- near-interface O vacancy with both H and F added, for a-Al$_2$O$_3$ on a-InGaZnO$_4$, 0.2 Å into the amorphous InGaZnO4 from interface 1: HSE (remark: one site in one model) net spin moment (charge state +2) 0.00 μB
- perovskite SrTiO3, (111) film clamped to the lattice of CaRuO3, space group P-1, pseudocubic axes a ≤ b ≤ c, single domain at 0 K and fixed strain: DFT-LDA (remark: the same calculation in r2SCAN+rVV10 missed its lab check; omits the quantum motion that keeps real SrTiO3 non-polar) permittivity between fields of ±1 MV/cm (normal to the film) 173, polarization induced by 1 MV/cm (normal to the film) 15.27 μC/cm², energy density stored at 1 MV/cm (normal to the film) 6.83 J/cm³
- amorphous multicomponent oxide with In, Ga and Zn cations in a mole ratio of 2:1:1, Ga atom (neighbours O at 1.82, 1.83, 1.86 and 1.92 Å; nearest metal Zn at 3.03 Å; 2.09 Å from the defect) at an O vacancy (charge +2; the missing O was bonded to 1 In, 2 Ga and 1 Zn; nearest metals Ga at 2.1 Å, Ga at 2.2 Å, In at 2.7 Å, Ga at 3.0 Å and Zn at 3.1 Å): HSE06 ΔSCF on r²SCAN geometries (remark: not checked against measurements; a learned potential made the glass; includes a lasting rearrangement of the glass; without the cell's charged background, about 0.2 eV higher per unit of positive charge) core-level Ga 2p binding-energy shift (relative to its element's mean in the defect-free film) 0.17 eV
- CH$_3$CHNHCH$_3$(ads) → CH$_3$CNHCH$_3$(ads) + H(ads) on Ni-terminated δ-Ni$_2$Si(100) (axes b < a < c): r²SCAN+rVV10//rev-vdW-DF2 (remark: not checked against measurements) reaction energy (each species adsorbed separately) 0.33 eV
- SiH$_2$Cl$_2$* → SiHCl$_2$* + H* on Si-terminated CoSi$_2$(111) with 16.1 Si/nm² preadsorbed, 1.12 nm² cell: harmonic transition-state theory on r²SCAN+rVV10//rev-vdW-DF2 (remark: the same calculation in rev-vdW-DF2 missed its lab check on clean surfaces' barriers) log10 of the forward rate constant in s⁻¹ (200 °C) 7.1, log10 of the forward rate constant in s⁻¹ (300 °C) 8.0, log10 of the forward rate constant in s⁻¹ (400 °C) 8.6, log10 of the backward rate constant in s⁻¹ (300 °C, per site at unit coverages) -0.3, log10 of the reaction probability per collision from the gas (300 °C) -5.0
- RuCl2(CO)2(a) → RuCl2(CO)(a) + CO(a) on nitrogen-precovered ruthenium (0001) at 5.9 N nm⁻², periodic surface cell of 1.02 square nanometres: optB88-vdW//rev-vdW-DF2 (remark: this method puts whole depositions too far uphill; the layer rearranges into a higher form than its reference, and a lower one may exist) reaction energy (each species adsorbed separately) -0.12 eV
- rutile (TiO$_2$), W$_{\mathrm{Ti}}$ center, charge +1, spin 1/2, about D2h symmetry, nucleus: O with 3 Ti at 1.94 to 1.97 Å, 4.62 Å from the atom with the most spin, mean of 4 alike: HSE (remark: the sign means little, as η is near 1) quadrupole coupling eQVzz/h of ¹⁷O 1.63 MHz, field-gradient asymmetry η 0.97
- surface reaction CH$_2$CCH(ads) + O(ads) → CH$_2$CC(ads) + OH(ads) on Mo(111): optB88-vdW//rev-vdW-DF2 (remark: the same calculation in rev-vdW-DF2 missed its lab check) activation barrier from the separately adsorbed reactants 1.38 eV
- isolated neutral S–In atom pair, lowest electronic state found, relative to the separate atoms: scalar-relativistic PBE0 (remark: not checked against measurements) interaction energy (0.7 Å apart) 508.9 eV, interaction energy (0.8 Å apart) 304.0 eV, interaction energy (0.9 Å apart) 185.9 eV, interaction energy (1 Å apart) 117.6 eV, interaction energy (1.1 Å apart) 76.32 eV, interaction energy (1.2 Å apart) 50.08 eV
- β-Si$_3$N$_4$(0001) with 6.0 NH$_2$/nm² and 6.0 NH/nm², band of the antisymmetric N-C stretch of CH3 bonded to N (mixed with the skeletal bend at Si bonded to two C and two N; one mode per cell) at the reacting site after the step N-H* + SiMe2(NMe2)2 → N-SiMe2(NMe2)* + HNMe2, 1.5 nm² cell: GGA-PBEsol (remark: such values missed their lab check in r2SCAN+rVV10; the product may have lower forms) harmonic wavenumber 1190 cm-1
- otherwise H-covered GaN(0001), with one Al atom in the nearest like top site that isn't bonded to the site, reaction CH3* + H* → CH4(g) (recombinative desorption) at two neighbouring top atoms (Ga-CH3 and Ga-H), H on three top atoms in four, 1.05 nm² cell: r²SCAN+rVV10 (remark: this method missed its lab check on barriers) activation barrier 2.53 eV, reverse barrier (from the adsorbed products) 0.50 eV
- polar Pca2₁ phase of HfO$_2$ with 6.25 cat.% La and compensating vacancies on 1.56% of O sites, stress-free, one quasi-random Hf30La2O63 cell, single domain, axis 1 the long one and 3 along the polarization as counted from fluorite: DFT-LDA (remark: not checked against measurements) elastic constant C44 91 GPa, elastic constant C55 88 GPa, elastic constant C66 123 GPa
- ZrO$_2$:Nd (12.5 cat%) in the monoclinic P21/c phase with compensating V_O on 3.12% of sites, stress-free, one quasi-random Zr28Nd4O62 cell: r²SCAN+rVV10 monoclinic angle 98.5 degrees, volume per cation site 36.14 Å³
- amorphous multicomponent oxide with In, Ga and Zn cations in a mole ratio of 10:1:1, Ga atom (bonded to 5 O; to 4 O without the defect; 3.88 Å from the defect) at interstitial H (charge -1; as a hydroxyl; nearest metals In at 2.4 Å, In at 2.5 Å, In at 2.5 Å, In at 2.6 Å and In at 3.1 Å): LAK on r²SCAN geometries (remark: such values missed their lab check; a learned potential made the glass; it may ionize in a larger cell; metals trap two of the electrons, and in HSE06 such forms are almost never as stable as charge +1; includes a lasting rearrangement of the glass) quadrupole coupling C_Q of ⁷¹Ga 19.4 MHz
- vapor-phase ligand metathesis of RhCl(CO)$_2$ with AlH(CH$_3$)$_2$ giving RhH(CO)$_2$ and Al(CH$_3$)$_2$Cl: transition-state theory with Eckart tunneling on CCSD(T)//ωB97X-D3(BJ) (remark: not checked against measurements; in ωB97M-V at 300 °C it's limited by collisions, so only an upper bound; overstated, as the saddle lies below the reactants; the pair may be trapped as a complex; its basis overbinds saddles with such heavy atoms, so the barrier is probably too low) log10 of the rate constant in cm³ molecule⁻¹ s⁻¹ (100 °C, high-pressure limit) -9.5, log10 of the rate constant in cm³ molecule⁻¹ s⁻¹ (200 °C, high-pressure limit) -9.4, log10 of the rate constant in cm³ molecule⁻¹ s⁻¹ (300 °C, high-pressure limit) -9.4, log10 of the rate constant in cm³ molecule⁻¹ s⁻¹ (400 °C, high-pressure limit) -9.4
- isolated neutral Mg–Hf atom pair, lowest electronic state found, relative to the separate atoms: scalar-relativistic LDA (remark: not checked against measurements; lacks spin-orbit coupling, which matters here) interaction energy (0.9 Å apart) 155.8 eV, interaction energy (1 Å apart) 104.0 eV, interaction energy (1.1 Å apart) 68.98 eV, interaction energy (1.2 Å apart) 46.07 eV, interaction energy (1.3 Å apart) 31.20 eV, interaction energy (1.4 Å apart) 21.30 eV
- bare alpha-Al$_2$O$_3$ (0001), surface Al atom (bonded to 3 O, and to I of the adsorbate; 0.6 Å above the adsorbate-free surface's top heavy atom; one of 2 alike) beside reacted SiH2I2 (split into SiH (on O), H (on Al) and 2 × I (on Al)), coverage 0.73 per nm²: HSE06 ΔSCF on r²SCAN+rVV10 geometries (remark: its lab check passed, but had no case like this; other products may be lower) core-level Al 2p3/2 binding-energy shift (relative to the substrate's own line) -0.42 eV
- GaN (space group P6$_3$mc), ordered alloy with In substituting for 1 of 4 Ga atoms, wurtzite structure, neutral Ga3InN4 cell of symmetry P3m1, In fills whole (0001) planes: r²SCAN mean lattice constant a (of the host's cell) 3.270 Å, mean lattice constant c (of the host's cell) 5.364 Å, volume change per In atom (from the pure host) 8.0 Å³
- bare W(110), Hf atom (bonded to 4 I, and to 4 W of the surface) of intact adsorbed HfI4, coverage 0.88 per nm²: r²SCAN+rVV10 (remark: partly dissociated, with a bond stretched by over 18%) shortest bond length Hf-I 2.86 Å, longest bond length Hf-I 3.20 Å, shortest bond length Hf-W (to the surface) 2.75 Å, longest bond length Hf-W (to the surface) 3.08 Å, height above the adsorbate-free surface's top heavy atom 2.2 Å
- Cl substituting for Cu at the non-ground-state (metastable) Σ5 (310)[001] symmetric tilt boundary in θ-CuAl$_2$, one solute atom per 0.91 nm²: RPBE (remark: not checked against measurements; a lower structure may exist; the solute relaxes over 1 Å off that site) segregation energy from a substitutional site in bulk CuAl2 (negative if bound) (most stable site) -1.66 eV
- dissociation of adsorbed Al(CH$_3$CH(CH$_2$)CH$_3$)3 into adsorbed Al(CH$_3$CH(CH$_2$)CH$_3$)2 and CH$_3$CH(CH$_2$)CH$_3$ on Al/Ir-terminated IrAl(110): r²SCAN+rVV10//rev-vdW-DF2 (remark: the same calculation in rev-vdW-DF2 missed its lab check; no saddle, as the path falls straight to the products; the top lies below the separated reactants or products) energy of the proposed path's top above the adsorbed reactant -0.01 eV, energy of the proposed path's top relative to the gas-phase reactant -2.10 eV
- amorphous form of Ga$_2$O$_3$, Ga atom (bonded to 4 O; to 5 O without the defect; 2.07 Å from the defect) at an O vacancy (charge +2; the missing O was bonded to 3 Ga; nearest metals Ga at 2.1 Å, Ga at 2.4 Å, Ga at 3.0 Å, Ga at 3.2 Å and Ga at 3.5 Å): HSE06 on r²SCAN geometries (remark: such values missed their lab check; a learned potential made the glass; the structure isn't a minimum in HSE06; includes a lasting rearrangement of the glass) quadrupole coupling C_Q of ⁷¹Ga 25.6 MHz
- surface decomposition of TaI$_2$* to TaI* + I* on the Al termination of Al$_3$Ta(110): optB88-vdW//rev-vdW-DF2 (remark: the same calculation in rev-vdW-DF2 missed its lab check) activation barrier from the adsorbed reactant 0.65 eV
- bare m-ZrO$_2$($\bar{1}$11) surface, Cl atom (in ClF; bonded to F, and to O of the surface) of reacted ClF3 (split into ClF (on O and Zr) and 2 × F (on Zr)), coverage 0.75 per nm²: r²SCAN+rVV10 (remark: other products may be lower) bond length Cl-F 1.73 Å, bond length Cl-O (to the surface) 1.50 Å, height above the adsorbate-free surface's top heavy atom 1.7 Å